[B3LYP-D4/C-PCM] second transition state in the aqueous cleavage of the Si-Si bond of SiH-Si under the dimer of a nine-atom cage cut from Si(100) and capped with H (a cluster model of silicon) by HF2⁻, 3 further explicit waters, etchant at 1 mol/L, associative path; at this point: Si-Si breaks and H transfer: Si-Si distance (bond to the leaving group) = 3.125 Å, magnitude of the imaginary frequency = 68 cm-1
[B3LYP-D4/C-PCM] second transition state in the aqueous cleavage of the Si-Si bond of SiH(OSiH3)(SiH3)-SiH3 (a cluster model of silicon's native oxide) by OH⁻ with N(CH3)4⁺, 3 further explicit waters, etchant at 1 mol/L, its parts already together, associative path; at this point: Si-Si breaks: Si-Si distance (bond to the leaving group) = 3.468 Å, magnitude of the imaginary frequency = 49 cm-1
[B3LYP-D4/C-PCM] second intermediate in the aqueous cleavage of the Si-Si bond of SiF3-SiF3 (a cluster model of silicon) by OH⁻, 3 further explicit waters, etchant at 1 mol/L, associative path; at this point: with the bond broken and a new group on the center: Si-Si distance (bond to the leaving group) = 4.443 Å, Si-O distance (new bond) = 1.581 Å, angle between the new bond and the bond to the leaving group = 79 degrees
[B3LYP-D4/C-PCM] first transition state in the aqueous oxidation of the Si-Si bond of SiH(NH2)2-SiH3 (a cluster model of silicon-rich nitride) by HO2⁻, 3 further explicit waters, etchant at 1 mol/L, multistep oxidation; at this point: Si-O forms: Si-Si distance (bond to the leaving group) = 2.342 Å, magnitude of the imaginary frequency = 72 cm-1, Si-O distance (forming bond) = 2.599 Å, angle between the forming bond and the bond to the leaving group = 77 degrees
[B3LYP-D4/C-PCM] the intermediate in the aqueous oxidation of the Si-Si bond of Si(OH)3-SiH2CH3 (a cluster model of carbon-doped silicon) by H2O2, 3 further explicit waters, etchant at 1 mol/L, multistep oxidation; at this point: adduct: Si-Si distance (bond to the leaving group) = 2.347 Å
[B3LYP-D4/C-PCM] second transition state in the aqueous oxidation of the Si-Si bond of SiH2-SiH2 in the ring SiH2(SiH2)5 (a cluster model of amorphous silicon) by H2O2, 3 further explicit waters, etchant at 1 mol/L, multistep oxidation; at this point: Si-O forms, Si-Si breaks, O-O breaks and H transfer: Si-Si distance (bond to the leaving group) = 2.448 Å, magnitude of the imaginary frequency = 434 cm-1
[B3LYP-D4/C-PCM] second transition state in the aqueous oxidation of the Si-Si bond of Si(OH)3-SiH2PH2 (a cluster model of phosphorus-doped silicon) by H2O2, 3 further explicit waters, etchant at 1 mol/L, multistep oxidation; at this point: H transfer: Si-Si distance (bond to the leaving group) = 2.365 Å, magnitude of the imaginary frequency = 544 cm-1
[B3LYP-D4/C-PCM] first transition state in the aqueous cleavage of the Si-Si bond of SiH(OH)-Si on an edge of a ten-atom cage cut from silicon and capped with H, as on a (100) face (a cluster model of silicon) by water (helped by NH3), 3 further explicit waters, etchant at 1 mol/L, direct path with no adduct; at this point: Si-O forms, Si-Si breaks and H transfer: Si-Si distance (bond to the leaving group) = 2.524 Å, magnitude of the imaginary frequency = 835 cm-1, Si-O distance (forming bond) = 1.887 Å, angle between the forming bond and the bond to the leaving group = 170 degrees
[B3LYP-D4/C-PCM] the intermediate in the aqueous cleavage of the Si-Si bond of SiH-Si at a corner of a ten-atom cage cut from silicon and capped with H, as on a (111) face (a cluster model of silicon) by F⁻ with NH4⁺, 3 further explicit waters, etchant at 1 mol/L, its parts already together, direct path with no adduct; at this point: with the bond broken and a new group on the center: Si-Si distance (bond to the leaving group) = 3.637 Å, Si-F distance (new bond) = 1.672 Å, angle between the new bond and the bond to the leaving group = 170 degrees
[B3LYP-D4/C-PCM] third transition state in the aqueous cleavage of the Si-Si bond of SiH(OSiH3)(SiH3)-SiH3 (a cluster model of silicon's native oxide) by HF2⁻ with NH4⁺, 3 further explicit waters, etchant at 1 mol/L, its parts already together, associative path; at this point: Si-F forms and 3 H transfers: Si-Si distance (bond to the leaving group) = 3.927 Å, magnitude of the imaginary frequency = 918 cm-1, Si-F distance (forming bond) = 2.511 Å, angle between the forming bond and the bond to the leaving group = 95 degrees